DFT results

Task: estimate the r2SCAN+rVV10 result for a film of Fe(110) on MgO(100), coincidence cell 2.
Answer: shortest distance across 2.76 Å and interface dipole 2.10 eV

Q: What does r²SCAN give for Au3Sr on amorphous HfO2 (remark: a learned potential made the glass; this method failed a lab check: effective work function on HfO₂)?
A: The effective work function is 3.53 eV.

Q: What does r²SCAN give for MgSc2O4 (Pnma)?
A: The bulk modulus is 161 GPa.

Q: What does r2SCAN+rVV10 give for Tl(0001) in contact with Hf-terminated SrHfO3(010) (orthorhombic perovskite type)?
A: The spacing is 2.64 Å.

Q: What does r2SCAN+rVV10 give for P6/mmm AlB2(10-12) on Fm-3m TiN(100)?
A: The work of separation is 1.86 J/m², the shortest distance across is 1.55 Å and the contact potential is 2.14 eV.

Task: estimate the r2SCAN+rVV10 with HSE06 band edges result for BaAl2Te4(100) on Y2SiO5(20-1).
Answer: valence offset (film less substrate) 2.35 eV and conduction offset (film less substrate) -2.20 eV

Q: What does HSE give for rhombohedral HgGa4Sb4Te (R3m)?
A: The least vertical distance from the electrons' band to the next, near its edge, in HSE06, up to 5 eV is 0.20 eV.

Task: estimate the r2SCAN+rVV10 with HSE06 band edges result for SnO2(100) on InSb(110).
Answer: valence offset (film less substrate) -3.10 eV and conduction offset (film less substrate) -0.335 eV

Q: What does r2SCAN+rVV10 give for a film of Na2HgO2(110) on CdTe(110)?
A: The work of separation is 0.479 J/m², the shortest distance across is 2.29 Å and the interface dipole is -0.988 eV.

Q: What does r2SCAN+rVV10 give for a film of SnF4(001) on PbS(100)?
A: The work of separation is 0.354 J/m², the shortest distance across is 2.68 Å and the interface dipole is 2.65 eV.

Q: What does r2SCAN+rVV10 give for a film of LiZnP(110) on RbYS2(10-14)?
A: The work of separation is 0.722 J/m², the shortest distance across is 2.36 Å and the interface dipole is 0.839 eV.

Q: What does r2SCAN+rVV10 give for a film of NaLuS2(10-14) on CuGaS2(110)?
A: The work of separation is 0.676 J/m², the shortest distance across is 2.35 Å and the interface dipole is -1.54 eV.